First-principles data

formula; space group; case; method; result
Co3Ga4; R-3m; -; r2SCAN; "volumetric mass density 8.41 g/cm^3; E_compound − E_competing phases 34 meV atom⁻¹; cohesive energy per atom 3.81 eV/atom; Fermi-level density of states 0.62 per eV per atom"
rhombohedral GaAsO₃; R3̄, No. 148; -; r2SCAN+rVV10; ΔEf -1.70 eV/atom
rhombohedral NiCo₂SnO₆; R3, No. 146; -; r2SCAN+U+rVV10; "largest atomic magnetic moment 1.65 μ_B; volume magnetization μ0M 0.12 T; min(E_non-FM) − EFM -16 meV per magnetic atom"
orthorhombic AgFe₄F₁₄; Pnnm, No. 58; -; r2SCAN+U; "largest atomic magnetic moment 4.09 μ_B; volume magnetization μ0M 0.00 T; min(E_non-FM) − EFM -104 meV per magnetic atom"
ScNiAs; Pnma; -; r2SCAN+rVV10; total magnetic moment per atom 0.00 μ_B/atom
cubic AgHgGa₃Sb₄; P4̄3m, No. 215; -; r2SCAN+rVV10; total magnetic moment per atom 0.00 μ_B/atom
triclinic CaNb₂S₆; P1̄, No. 2; -; r2SCAN; ΔEf -1.28 eV/atom
orthorhombic Sr₂SnC₃; Pmm2, No. 25; -; r2SCAN+rVV10; V/N 20.5 Å³ per atom
RuIr2O7; Immm; -; r2SCAN+rVV10; "volumetric mass density 8.67 g/cm^3; E_compound − E_competing phases 93 meV atom⁻¹; cohesive energy per atom 5.07 eV/atom; Fermi-level density of states 0.35 per eV per atom"
YNiB; P213; no spin; r2SCAN; V/N 14.5 Å³ per atom
Mo7Si3; P-1; -; r2SCAN; ΔEf -0.27 eV/atom
TiO; P-62m; no spin; r2SCAN+U; "shear modulus of elasticity 139 GPa; modulus of elasticity 346 GPa"
orthorhombic Mn₃AlAs₃; C222₁, No. 20; -; r2SCAN+rVV10; ΔEf -0.44 eV/atom
tetragonal V₂OCl₄; P4₂/mmc, No. 131; -; r2SCAN+U+rVV10; ΔEf -1.73 eV/atom
triclinic SiN₂O₇; P1̄, No. 2; -; HSE06+D3; calculated Eg 3.40 eV
orthorhombic Ir₂PdGe; Cmcm, No. 63; -; r2SCAN; V/N 15.7 Å³ per atom
Ba3Mo2O8; C2; -; r2SCAN+U; "E(lowest collinear) − E(spin spiral) 0.0 meV per magnetic atom; departure from collinearity between the closest mutually rotated neighbouring moments in the spiral 0.00 °; spin-spiral rotation angle per unit length 0 ° per nm"
monoclinic La₂ZnS₄; P2₁/m, No. 11; -; r2SCAN+rVV10; "volumetric mass density 4.78 g/cm^3; cohesive energy per atom 5.26 eV/atom"
Rh7IrAl8; P4/mmm; -; r2SCAN, harmonic; "softest optical mode frequency at the Γ point (r2SCAN, negative for an unstable mode) 90 1/cm; max. phonon frequency at q = 0 (r2SCAN, without NAC) 414 1/cm; lowest r2SCAN phonon frequency at zone-boundary points q = G/2 (negative if imaginary) 49 1/cm; largest-magnitude imaginary frequency in the r2SCAN phonon spectrum (shown as negative, 0 if none) 0 1/cm; maximum phonon wavenumber at the r2SCAN level 421 1/cm; centre of gravity of the r²SCAN vibrational density of states 238 1/cm"
rhombohedral MgBe₄CN₂; R3̄m, No. 166; -; r2SCAN; ΔEf -0.85 eV/atom
orthorhombic MoCoSi; Imma, No. 74; -; r2SCAN; ΔEf -0.42 eV/atom
monoclinic VWCu₂; P2₁/m, No. 11; -; r2SCAN; V/N 13.1 Å³ per atom
hexagonal PrPtSi; P6₃/mmc, No. 194; -; r2SCAN; "volumetric mass density 9.23 g/cm^3; Fermi-level density of states 0.72 per eV per atom"
hexagonal lutetium cobaltite (LuCoO₃); P6₃cm, No. 185; -; r2SCAN+U; "volumetric mass density 8.00 g/cm^3; E_compound − E_competing phases 78 meV atom⁻¹; Fermi-level density of states 0.03 per eV per atom"
YCo3Ti2N4; C2/m; -; r2SCAN; "E_compound − E_competing phases 110 meV atom⁻¹; cohesive energy per atom 5.78 eV/atom; Fermi-level density of states 0.30 per eV per atom"
cubic Ir₄Si₃; I4̄3d, No. 220; -; r2SCAN; ΔEf -0.12 eV/atom
tetragonal MoFe₃Al₆Si₂; P4/mmm, No. 123; no spin; r2SCAN; ΔEf -0.25 eV/atom
MnCo4Si3; P4/mmm; -; r2SCAN; total magnetic moment per atom 0.88 μ_B/atom
rhombohedral MgGe₂Bi₂; R3̄m, No. 166; -; r2SCAN+rVV10; V/N 25.7 Å³ per atom
orthorhombic Cu₄ZnO₃; Pmmm, No. 47; -; r2SCAN; V/N 11.2 Å³ per atom
hexagonal calcium nitride (Ca₃N₂); P6₃/mmc, No. 194; -; r2SCAN; "shear modulus of elasticity 33 GPa; modulus of elasticity 86 GPa"
hexagonal La₂PtBiSb; P6̄m2, No. 187; -; r2SCAN+D4; "shear modulus of elasticity 30 GPa; modulus of elasticity 78 GPa"